{"formula": "the reaction Ir(EtCp)(cod)(g) + AlH3(N(CH3)3)(g) → IrAl(s) + cyclo[C(CHCH3)CHCHCHCH](g) + N(CH3)3(g) + 4 C2H4(g)", "case": "cod: 1,5-cyclooctadiene", "xc": "rev-vdW-DF2", "remark": "this method missed its lab check, putting depositions too far uphill", "electronic energy of reaction [eV]": 0.47, "reaction Gibbs energy at 200 °C with all gaseous species at partial pressures of 1 bar [eV]": -3.05, "reaction Gibbs energy at 300 °C with all gaseous species at partial pressures of 1 bar [eV]": -3.76, "reaction Gibbs energy at 400 °C with all gaseous species at partial pressures of 1 bar [eV]": -4.46}
{"formula": "the reaction W(CO)6(g) + 6 O3(g) → W(s) + 6 CO2(g) + 6 O2(g)", "xc": "rev-vdW-DF2", "remark": "this method missed its lab check, putting depositions too far uphill", "electronic energy of reaction [eV]": -22.07, "reaction Gibbs energy at 200 °C with all gaseous species at partial pressures of 1 bar [eV]": -24.87, "reaction Gibbs energy at 300 °C with all gaseous species at partial pressures of 1 bar [eV]": -25.48, "reaction Gibbs energy at 400 °C with all gaseous species at partial pressures of 1 bar [eV]": -26.08}
{"formula": "reaction Mo2N(s) + MoI4(g) → 2 MoI2(s) + MoN(s)", "xc": "rev-vdW-DF2", "remark": "this method missed its lab check, putting depositions too far uphill", "electronic energy of reaction [eV]": -2.75, "reaction Gibbs energy at 200 °C with all gaseous species at partial pressures of 1 bar [eV]": -1.49, "reaction Gibbs energy at 300 °C with all gaseous species at partial pressures of 1 bar [eV]": -1.24, "reaction Gibbs energy at 400 °C with all gaseous species at partial pressures of 1 bar [eV]": -0.99}
{"formula": "reaction MoOCl4(g) + 3 SiH3CH3(g) → MoSi2(s) + SiCl4(g) + CO(g) + 5 H2(g) + 2 CH4(g)", "xc": "optB88-vdW//rev-vdW-DF2", "remark": "this method missed its lab check, putting depositions too far uphill", "electronic energy of reaction [eV]": -1.57, "reaction Gibbs energy at 200 °C with all gaseous species at partial pressures of 1 bar [eV]": -4.37, "reaction Gibbs energy at 300 °C with all gaseous species at partial pressures of 1 bar [eV]": -4.88, "reaction Gibbs energy at 400 °C with all gaseous species at partial pressures of 1 bar [eV]": -5.40}
{"formula": "reaction IrCl(CO)3(g) + Zn(C2H5)2(g) → Ir(s) + Zn(C2H5)Cl(g) + 1/2 C2H4(g) + 1/2 C2H6(g) + 3 CO(g)", "xc": "RPBE//rev-vdW-DF2", "remark": "this method missed its lab check, putting depositions too far uphill", "electronic energy of reaction [eV]": 1.03, "reaction Gibbs energy at 200 °C with all gaseous species at partial pressures of 1 bar [eV]": -1.08, "reaction Gibbs energy at 300 °C with all gaseous species at partial pressures of 1 bar [eV]": -1.49, "reaction Gibbs energy at 400 °C with all gaseous species at partial pressures of 1 bar [eV]": -1.88}
{"formula": "reaction MoCp2Cl2(g) + 5 O2(g) → Mo(s) + Cl2(g) + 10 CO(g) + 5 H2(g)", "xc": "rev-vdW-DF2", "remark": "this method missed its lab check, putting depositions too far uphill", "electronic energy of reaction [eV]": -5.81, "reaction Gibbs energy at 200 °C with all gaseous species at partial pressures of 1 bar [eV]": -14.33, "reaction Gibbs energy at 300 °C with all gaseous species at partial pressures of 1 bar [eV]": -15.82, "reaction Gibbs energy at 400 °C with all gaseous species at partial pressures of 1 bar [eV]": -17.31}
{"formula": "reaction 4 Ti(CH3)Cl3(g) + 3/2 (CH3)2NNH2(g) → TiN(s) + 3 TiCl4(g) + 1/2 HN(CH3)2(g) + CH3NCH2(g) + 2 CH3(g) + 2 CH4(g) + 1/2 NH3(g)", "xc": "rev-vdW-DF2", "remark": "this method missed its lab check, putting depositions too far uphill", "electronic energy of reaction [eV]": -1.77, "reaction Gibbs energy at 200 °C with all gaseous species at partial pressures of 1 bar [eV]": -3.94, "reaction Gibbs energy at 300 °C with all gaseous species at partial pressures of 1 bar [eV]": -4.33, "reaction Gibbs energy at 400 °C with all gaseous species at partial pressures of 1 bar [eV]": -4.72}
{"formula": "reaction Ti(C6H6)2(g) + 6 Al(CH3)2Cl(g) + 9/2 H2(g) → Al3Ti(s) + 3 Al(CH3)Cl2(g) + 2 C6H6(g) + 9 CH4(g)", "xc": "rev-vdW-DF2", "remark": "this method missed its lab check, putting depositions too far uphill", "electronic energy of reaction [eV]": -6.96, "reaction Gibbs energy at 200 °C with all gaseous species at partial pressures of 1 bar [eV]": -6.68, "reaction Gibbs energy at 300 °C with all gaseous species at partial pressures of 1 bar [eV]": -6.78, "reaction Gibbs energy at 400 °C with all gaseous species at partial pressures of 1 bar [eV]": -6.85}
{"formula": "reaction 3 HfBr4(g) + 9/2 N2H4(g) → Hf3N4(s) + 3/2 N2(g) + 12 HBr(g) + 2 NH3(g)", "xc": "RPBE//rev-vdW-DF2", "remark": "this method missed its lab check, putting depositions too far uphill", "electronic energy of reaction [eV]": 3.98, "reaction Gibbs energy at 200 °C with all gaseous species at partial pressures of 1 bar [eV]": -2.27, "reaction Gibbs energy at 300 °C with all gaseous species at partial pressures of 1 bar [eV]": -3.23, "reaction Gibbs energy at 400 °C with all gaseous species at partial pressures of 1 bar [eV]": -4.19}
{"formula": "reaction 5 TiCpCl3(g) + 23 SiH4(g) → Ti5Si3(s) + 5 cyclo[CH(SiH3)CHCHCHCH](g) + 15 SiH3Cl(g) + 16 H2(g)", "xc": "rev-vdW-DF2", "remark": "this method missed its lab check, putting depositions too far uphill", "electronic energy of reaction [eV]": 6.09, "reaction Gibbs energy at 200 °C with all gaseous species at partial pressures of 1 bar [eV]": 0.88, "reaction Gibbs energy at 300 °C with all gaseous species at partial pressures of 1 bar [eV]": -0.10, "reaction Gibbs energy at 400 °C with all gaseous species at partial pressures of 1 bar [eV]": -1.15}
{"formula": "the reaction Zr(CH3)2Cp2(g) + 2 SiH3N(CH3)2(g) → ZrSi2(s) + 2 CH3NCH2(g) + 6 C2H4(g)", "xc": "r2SCAN+rVV10//rev-vdW-DF2", "remark": "this method missed its lab check, putting depositions too far uphill", "electronic energy of reaction [eV]": 4.41, "reaction Gibbs energy at 200 °C with all gaseous species at partial pressures of 1 bar [eV]": 0.79, "reaction Gibbs energy at 300 °C with all gaseous species at partial pressures of 1 bar [eV]": 0.03, "reaction Gibbs energy at 400 °C with all gaseous species at partial pressures of 1 bar [eV]": -0.72}
{"formula": "reaction 2 Ni(EtCp)2(g) + SiH3Cl(g) → Ni2Si(s) + 4 cyclo[C(CHCH3)CHCHCHCH](g) + 3 H2(g) + HCl(g)", "xc": "r2SCAN+rVV10//rev-vdW-DF2", "remark": "this method missed its lab check, putting depositions too far uphill", "electronic energy of reaction [eV]": 3.13, "reaction Gibbs energy at 200 °C with all gaseous species at partial pressures of 1 bar [eV]": -0.81, "reaction Gibbs energy at 300 °C with all gaseous species at partial pressures of 1 bar [eV]": -1.49, "reaction Gibbs energy at 400 °C with all gaseous species at partial pressures of 1 bar [eV]": -2.19}
{"formula": "reaction Ru(cymene)(chd)(g) + 43/3 O3(g) → Ru(s) + 16 CO2(g) + 11 H2O(g)", "case": "chd: 1,3-cyclohexadiene, cymene: p-cymene", "xc": "RPBE//rev-vdW-DF2", "remark": "this method missed its lab check, putting depositions too far uphill", "electronic energy of reaction [eV]": -108.77, "reaction Gibbs energy at 200 °C with all gaseous species at partial pressures of 1 bar [eV]": -116.14, "reaction Gibbs energy at 300 °C with all gaseous species at partial pressures of 1 bar [eV]": -117.79, "reaction Gibbs energy at 400 °C with all gaseous species at partial pressures of 1 bar [eV]": -119.42}
{"formula": "reaction HfF4(g) → HfF4(s)", "xc": "rev-vdW-DF2", "remark": "this method missed its lab check, putting depositions too far uphill", "electronic energy of reaction [eV]": -1.99, "reaction Gibbs energy at 200 °C with all gaseous species at partial pressures of 1 bar [eV]": -0.91, "reaction Gibbs energy at 300 °C with all gaseous species at partial pressures of 1 bar [eV]": -0.70, "reaction Gibbs energy at 400 °C with all gaseous species at partial pressures of 1 bar [eV]": -0.50}
{"formula": "the reaction 0.3617 W(s) + H2O(g) → 0.02128 W17O47(s) + H2(g)", "xc": "RPBE//rev-vdW-DF2", "remark": "not checked against measurements", "electronic energy of reaction [eV]": -0.35, "reaction Gibbs energy at 200 °C with all gaseous species at partial pressures of 1 bar [eV]": -0.33, "reaction Gibbs energy at 300 °C with all gaseous species at partial pressures of 1 bar [eV]": -0.29, "reaction Gibbs energy at 400 °C with all gaseous species at partial pressures of 1 bar [eV]": -0.26}
{"formula": "reaction 11/2 Al(N(CH3)2)3(g) + Ni(CH2CHCH2)Cp(g) → NiAl3(s) + 5/2 AlCp(g) + 12 CH3NCH2(g) + 9/2 HCN(g) + 16 H2(g)", "xc": "rev-vdW-DF2", "remark": "this method missed its lab check, putting depositions too far uphill", "electronic energy of reaction [eV]": 29.71, "reaction Gibbs energy at 200 °C with all gaseous species at partial pressures of 1 bar [eV]": 5.70, "reaction Gibbs energy at 300 °C with all gaseous species at partial pressures of 1 bar [eV]": 1.65, "reaction Gibbs energy at 400 °C with all gaseous species at partial pressures of 1 bar [eV]": -2.43}
{"formula": "reaction 11/8 Mo5Si3(s) + MoF6(g) → 21/8 Mo3Si(s) + 3/2 SiF4(g)", "xc": "r2SCAN+rVV10//rev-vdW-DF2", "remark": "this method missed its lab check, putting depositions too far uphill", "electronic energy of reaction [eV]": -5.55, "reaction Gibbs energy at 200 °C with all gaseous species at partial pressures of 1 bar [eV]": -5.81, "reaction Gibbs energy at 300 °C with all gaseous species at partial pressures of 1 bar [eV]": -5.87, "reaction Gibbs energy at 400 °C with all gaseous species at partial pressures of 1 bar [eV]": -5.93}
{"formula": "the reaction 3 Rh(acac)3(g) + 4/3 Si3H8(g) → Rh3Si4(s) + 9 CH3CCH(g) + 9 CH2CO(g) + 5/6 H2(g) + 9 H2O(g)", "case": "acac: acetylacetonate", "xc": "rev-vdW-DF2", "remark": "this method missed its lab check, putting depositions too far uphill", "electronic energy of reaction [eV]": 22.26, "reaction Gibbs energy at 200 °C with all gaseous species at partial pressures of 1 bar [eV]": 2.06, "reaction Gibbs energy at 300 °C with all gaseous species at partial pressures of 1 bar [eV]": -1.80, "reaction Gibbs energy at 400 °C with all gaseous species at partial pressures of 1 bar [eV]": -5.62}
{"formula": "reaction Ni(iPr-dad)2(g) + Al(C2H5)3(g) → NiAl(s) + 2 iPr-dad(g) + 3/2 C2H4(g) + 3/2 C2H6(g)", "case": "iPr-dad: 1,4-diisopropyl-1,4-diazabutadiene", "xc": "RPBE//rev-vdW-DF2", "remark": "this method missed its lab check, putting depositions too far uphill", "electronic energy of reaction [eV]": -1.66, "reaction Gibbs energy at 200 °C with all gaseous species at partial pressures of 1 bar [eV]": -4.02, "reaction Gibbs energy at 300 °C with all gaseous species at partial pressures of 1 bar [eV]": -4.48, "reaction Gibbs energy at 400 °C with all gaseous species at partial pressures of 1 bar [eV]": -4.93}
{"formula": "the reaction Ni(tmeda)Cl2(g) + SiH(CH3)3(g) → Ni(s) + SiCl2(g) + 7/2 C2H2(g) + 2 HCN(g) + 17/2 H2(g)", "case": "tmeda: tetramethylethylenediamine", "xc": "r2SCAN+rVV10//rev-vdW-DF2", "remark": "this method missed its lab check, putting depositions too far uphill", "electronic energy of reaction [eV]": 18.64, "reaction Gibbs energy at 200 °C with all gaseous species at partial pressures of 1 bar [eV]": 7.53, "reaction Gibbs energy at 300 °C with all gaseous species at partial pressures of 1 bar [eV]": 5.68, "reaction Gibbs energy at 400 °C with all gaseous species at partial pressures of 1 bar [eV]": 3.81}
{"formula": "the reaction Ni(iPr-dad)2(g) + SiCl4(g) + 8 H2(g) → NiSi(s) + 4 CH3CHCH2(g) + 2 C2H4(g) + 4 HCl(g) + 4 NH3(g)", "case": "iPr-dad: 1,4-diisopropyl-1,4-diazabutadiene", "xc": "rev-vdW-DF2", "remark": "this method missed its lab check, putting depositions too far uphill", "electronic energy of reaction [eV]": 2.23, "reaction Gibbs energy at 200 °C with all gaseous species at partial pressures of 1 bar [eV]": -1.62, "reaction Gibbs energy at 300 °C with all gaseous species at partial pressures of 1 bar [eV]": -2.55, "reaction Gibbs energy at 400 °C with all gaseous species at partial pressures of 1 bar [eV]": -3.44}
{"formula": "reaction Pt(CH3)2(cod)(g) + 10 NH3(g) → Pt(s) + 10 HCN(g) + 19 H2(g)", "case": "cod: 1,5-cyclooctadiene", "xc": "rev-vdW-DF2", "remark": "this method missed its lab check, putting depositions too far uphill", "electronic energy of reaction [eV]": 22.19, "reaction Gibbs energy at 200 °C with all gaseous species at partial pressures of 1 bar [eV]": 6.40, "reaction Gibbs energy at 300 °C with all gaseous species at partial pressures of 1 bar [eV]": 4.00, "reaction Gibbs energy at 400 °C with all gaseous species at partial pressures of 1 bar [eV]": 1.55}
{"formula": "reaction Cu(hfac)(vtms)(g) + 2 Al(CH3)3(g) → CuAl(s) + Al(hfac)(CH3)2(g) + vtms(g) + 1/2 CH3CCH(g) + 5/2 CH4(g)", "case": "hfac: hexafluoroacetylacetonate, vtms: vinyltrimethylsilane, SiC5H12", "xc": "RPBE//rev-vdW-DF2", "remark": "this method missed its lab check, putting depositions too far uphill", "electronic energy of reaction [eV]": -2.55, "reaction Gibbs energy at 200 °C with all gaseous species at partial pressures of 1 bar [eV]": -3.45, "reaction Gibbs energy at 300 °C with all gaseous species at partial pressures of 1 bar [eV]": -3.64, "reaction Gibbs energy at 400 °C with all gaseous species at partial pressures of 1 bar [eV]": -3.82}
{"formula": "reaction ScCp3(g) + 63/5 Al(CH3)2Cl(g) → Al3Sc(s) + 33/10 AlCp(g) + 63/10 Al(CH3)Cl2(g) + 3/2 H2(g) + 87/5 CH3(g)", "xc": "optB88-vdW//rev-vdW-DF2", "remark": "this method missed its lab check, putting depositions too far uphill", "electronic energy of reaction [eV]": 36.95, "reaction Gibbs energy at 200 °C with all gaseous species at partial pressures of 1 bar [eV]": 26.07, "reaction Gibbs energy at 300 °C with all gaseous species at partial pressures of 1 bar [eV]": 24.20, "reaction Gibbs energy at 400 °C with all gaseous species at partial pressures of 1 bar [eV]": 22.35}
{"formula": "the reaction 2 MoH2Cp2(g) + (CH3)3CNH2(g) → Mo2N(s) + 61/14 CpH(g) + 31/14 CH4(g)", "xc": "optB88-vdW//rev-vdW-DF2", "remark": "this method missed its lab check, putting depositions too far uphill", "electronic energy of reaction [eV]": -0.49, "reaction Gibbs energy at 200 °C with all gaseous species at partial pressures of 1 bar [eV]": -3.33, "reaction Gibbs energy at 300 °C with all gaseous species at partial pressures of 1 bar [eV]": -3.91, "reaction Gibbs energy at 400 °C with all gaseous species at partial pressures of 1 bar [eV]": -4.46}
{"formula": "reaction Hf(CH3O)(MeCp)2(CH3)(g) + SiH3Cl(g) → HfSi(s) + 2 cyclo[C(CH2)CHCHCHCH](g) + HCHO(g) + 2 H2(g) + CH4(g) + HCl(g)", "xc": "r2SCAN+rVV10//rev-vdW-DF2", "remark": "this method missed its lab check, putting depositions too far uphill", "electronic energy of reaction [eV]": 6.34, "reaction Gibbs energy at 200 °C with all gaseous species at partial pressures of 1 bar [eV]": 2.63, "reaction Gibbs energy at 300 °C with all gaseous species at partial pressures of 1 bar [eV]": 1.97, "reaction Gibbs energy at 400 °C with all gaseous species at partial pressures of 1 bar [eV]": 1.30}
{"formula": "reaction Cu(hfac)(cod)(g) + Al(CH3)3(g) → Cu(s) + Al(hfac)(CH3)2(g) + cod(g) + CH3(g)", "case": "cod: 1,5-cyclooctadiene, hfac: hexafluoroacetylacetonate", "xc": "RPBE//rev-vdW-DF2", "remark": "this method missed its lab check, putting depositions too far uphill", "electronic energy of reaction [eV]": -0.28, "reaction Gibbs energy at 200 °C with all gaseous species at partial pressures of 1 bar [eV]": -1.03, "reaction Gibbs energy at 300 °C with all gaseous species at partial pressures of 1 bar [eV]": -1.17, "reaction Gibbs energy at 400 °C with all gaseous species at partial pressures of 1 bar [eV]": -1.31}
{"formula": "the reaction Co(EtCp)2(g) + 28 H2O(g) → Co(s) + 14 CO2(g) + 37 H2(g)", "xc": "optB88-vdW//rev-vdW-DF2", "remark": "this method missed its lab check, putting depositions too far uphill", "electronic energy of reaction [eV]": 11.72, "reaction Gibbs energy at 200 °C with all gaseous species at partial pressures of 1 bar [eV]": -5.90, "reaction Gibbs energy at 300 °C with all gaseous species at partial pressures of 1 bar [eV]": -8.21, "reaction Gibbs energy at 400 °C with all gaseous species at partial pressures of 1 bar [eV]": -10.63}
{"formula": "reaction Rh(hfac)(CO)2(g) + 7/4 O3(g) → Rh(s) + 5/4 CF4(g) + 23/4 CO(g) + 7/4 O2(g) + HF(g)", "case": "hfac: hexafluoroacetylacetonate", "xc": "r2SCAN+rVV10//rev-vdW-DF2", "remark": "this method missed its lab check, putting depositions too far uphill", "electronic energy of reaction [eV]": -2.11, "reaction Gibbs energy at 200 °C with all gaseous species at partial pressures of 1 bar [eV]": -7.65, "reaction Gibbs energy at 300 °C with all gaseous species at partial pressures of 1 bar [eV]": -8.71, "reaction Gibbs energy at 400 °C with all gaseous species at partial pressures of 1 bar [eV]": -9.76}
{"formula": "reaction Cu(hfac)2(g) + 7/3 Al(CH3)3(g) → CuAl2(s) + 1/3 Al(hfac)(CH3)2(g) + CF2CCHCCF(g) + 19/3 CH3F(g) + 10/3 CO(g) + 2/3 HF(g)", "case": "hfac: hexafluoroacetylacetonate", "xc": "RPBE//rev-vdW-DF2", "remark": "this method missed its lab check, putting depositions too far uphill", "electronic energy of reaction [eV]": 4.61, "reaction Gibbs energy at 200 °C with all gaseous species at partial pressures of 1 bar [eV]": -1.63, "reaction Gibbs energy at 300 °C with all gaseous species at partial pressures of 1 bar [eV]": -2.87, "reaction Gibbs energy at 400 °C with all gaseous species at partial pressures of 1 bar [eV]": -4.09}
{"formula": "the reaction 1/2 [ScI3]2(g) + 5/2 SiH3N(CH3)2(g) → ScSi(s) + 5/2 CH3NCH2(g) + 3/2 SiI2(g) + 5 H2(g)", "xc": "optB88-vdW//rev-vdW-DF2", "remark": "this method missed its lab check, putting depositions too far uphill", "electronic energy of reaction [eV]": 6.84, "reaction Gibbs energy at 200 °C with all gaseous species at partial pressures of 1 bar [eV]": 2.50, "reaction Gibbs energy at 300 °C with all gaseous species at partial pressures of 1 bar [eV]": 1.73, "reaction Gibbs energy at 400 °C with all gaseous species at partial pressures of 1 bar [eV]": 0.96}
{"formula": "reaction Ni(iPr-amd)2(g) + 2 SiH4(g) → NiSi2(s) + 2 CH3CH(CH3)NCHCH3(g) + 2 CH3CN(g) + C2H4(g) + 5 H2(g)", "case": "iPr-amd: N,N'-diisopropylacetamidinate", "xc": "rev-vdW-DF2", "remark": "this method missed its lab check, putting depositions too far uphill", "electronic energy of reaction [eV]": 1.78, "reaction Gibbs energy at 200 °C with all gaseous species at partial pressures of 1 bar [eV]": -3.88, "reaction Gibbs energy at 300 °C with all gaseous species at partial pressures of 1 bar [eV]": -4.90, "reaction Gibbs energy at 400 °C with all gaseous species at partial pressures of 1 bar [eV]": -5.93}